compound, space group, functional, remark, "energy of mixing ΔE_mix (reference states: Ta3Nb4VN8 and Ta3Nb4VC8, both in space group Cm) [meV/atom]"
Ta3Nb4VC2N6, Cm, RPBE, doubtful: it includes the strain energy of another functional's geometry, -23.89